Calculated properties

crystal; case; functional; remark; result
amorphous mixed oxide of indium, gallium and zinc in the atomic proportions 2:2:1; "O atom (neighbours Ga at 1.91 Å (which has 5 O), Ga at 1.91 Å (5 O), In at 2.08 Å (5 O); 2.5 Å from the defect) at interstitial H (charge -1; as H on metal; nearest metals Ga at 1.6 Å, In at 1.9 Å, Ga at 2.7 Å, Zn at 3.1 Å and Ga at 3.2 Å)"; r2SCAN; "such values missed their lab check; a learned potential made the glass; usually not the lowest form at this charge"; "electric quadrupole coupling constant C_Q of the O-17 nucleus 3.34 MHz; electric field gradient asymmetry parameter 0.53"
low-density a-InGaZnO4 (ρ = 4.75 g/cm³); "O atom (bonded to 3 In; 3.38 Å from the defect) at an O vacancy holding one H (charge -1; as H on metal; the missing O was bonded to 2 In and 1 Zn; nearest metals In at 1.4 Å, In at 2.4 Å, Zn at 2.6 Å, Ga at 3.1 Å and In at 3.7 Å)"; HSE06 on r2SCAN geometries; "such values missed their lab check; a learned potential made the glass; metals trap two of the electrons, and in HSE06 such forms are almost never as stable as charge +1"; electric quadrupole coupling constant C_Q of the O-17 nucleus 6.03 MHz
amorphous InGaO_x (In/Ga = 1/1); "O atom (bonded to 4 In; 3.67 Å from the defect) at an O vacancy (charge 0; the missing O was bonded to 4 In; nearest metals In at 1.7 Å, In at 2.1 Å, In at 2.5 Å, In at 2.6 Å and Ga at 3.8 Å)"; HSE06 on r2SCAN geometries; "such values missed their lab check; a learned potential made the glass; includes a lasting rearrangement of the glass"; electric quadrupole coupling constant C_Q of the O-17 nucleus 1.98 MHz
amorphous In-Ga-Zn oxide (In:Ga:Zn = 3:2:1); O atom (bonded to 1 In, 1 Ga and 1 Zn at 1.92 to 2.06 Å), defect-free, quenched sample 2; LAK on r2SCAN geometries; "such values missed their lab check; a learned potential made the glass"; electric quadrupole coupling constant C_Q of the O-17 nucleus 4.22 MHz
amorphous In-Ga-Zn oxide (In:Ga:Zn = 1:1:2); "O atom (bonded to 2 In and 1 Zn; 3.27 Å from the defect) at an O vacancy (charge 0; the missing O was bonded to 1 In, 1 Ga and 2 Zn; nearest metals Zn at 1.6 Å, Zn at 1.7 Å, In at 2.1 Å, Ga at 2.9 Å and Ga at 3.7 Å)"; LAK on r2SCAN geometries; "such values missed their lab check; a learned potential made the glass; includes a lasting rearrangement of the glass"; electric quadrupole coupling constant C_Q of the O-17 nucleus 6.27 MHz
amorphous InZnO_x (In/Zn = 1/3); "O atom (bonded to 1 In and 3 Zn; 3.82 Å from the defect) at interstitial H (charge -1; as a hydroxyl; nearest metals Zn at 2.3 Å, Zn at 2.4 Å, Zn at 2.5 Å, Zn at 2.7 Å and Zn at 2.9 Å)"; r2SCAN; "such values missed their lab check; a learned potential made the glass; it may ionize in a larger cell; metals trap two of the electrons, and in HSE06 such forms are almost never as stable as charge +1; includes a lasting rearrangement of the glass"; "electric quadrupole coupling constant C_Q of the O-17 nucleus -2.48 MHz; electric field gradient asymmetry parameter 0.38"
amorphous In-Ga-Zn oxide (In:Ga:Zn = 10:1:1); "O atom (bonded to 4 In; to 3 In without the defect; 2.41 Å from the defect) at interstitial H (charge -1; as H on metal; nearest metals In at 1.9 Å, In at 2.2 Å, In at 2.6 Å, In at 3.2 Å and In at 3.3 Å)"; HSE06 on r2SCAN geometries; "such values missed their lab check; a learned potential made the glass; usually not the lowest form at this charge"; electric quadrupole coupling constant C_Q of the O-17 nucleus 2.34 MHz
amorphous GaZnO_x (Ga/Zn = 1/5); O atom (bonded to 4 Zn at 1.95 to 2.09 Å), defect-free, quenched sample 2; HSE06 on r2SCAN geometries; "such values missed their lab check; a learned potential made the glass; the sign means little, as η is near 1"; electric quadrupole coupling constant C_Q of the O-17 nucleus -2.09 MHz
amorphous InGaO_x (In/Ga = 2/1); "O atom (neighbours Ga at 1.86 Å (which has 4 O), Ga at 1.88 Å (4 O), In at 2.08 Å (5 O); 1.87 Å from the defect) at an O vacancy (charge +2; the missing O was bonded to 3 In and 1 Ga; nearest metals Ga at 2.1 Å, In at 2.4 Å, In at 2.6 Å, Ga at 3.2 Å and In at 3.3 Å)"; LAK on r2SCAN geometries; "such values missed their lab check; a learned potential made the glass"; "electric quadrupole coupling constant C_Q of the O-17 nucleus 5.54 MHz; electric field gradient asymmetry parameter 0.17"
amorphous mixed oxide of indium, gallium and zinc in the atomic proportions 1:2:1; "O atom (bonded to 1 In and 2 Ga; 2.51 Å from the defect) at an O vacancy holding one H (charge +1; as H on metal; the missing O was bonded to 1 In, 1 Ga and 1 Zn; nearest metals Ga at 1.8 Å, In at 2.1 Å, Zn at 2.5 Å, Ga at 2.8 Å and Zn at 3.4 Å)"; r2SCAN; "such values missed their lab check; a learned potential made the glass"; "electric quadrupole coupling constant C_Q of the O-17 nucleus 4.48 MHz; electric field gradient asymmetry parameter 0.71"
amorphous In2O3 (a-In2O3); O atom (bonded to 4 In at 2.13 to 2.49 Å), defect-free, quenched sample 1; r2SCAN; "such values missed their lab check; a learned potential made the glass"; "electric quadrupole coupling constant C_Q of the O-17 nucleus 3.41 MHz; electric field gradient asymmetry parameter 0.36"
amorphous mixed oxide of indium, gallium and zinc in the atomic proportions 2:3:1; O atom (bonded to 1 In, 2 Ga and 1 Zn at 1.85 to 2.30 Å), defect-free, quenched sample 2; r2SCAN; "such values missed their lab check; a learned potential made the glass"; "electric quadrupole coupling constant C_Q of the O-17 nucleus -2.45 MHz; electric field gradient asymmetry parameter 0.74"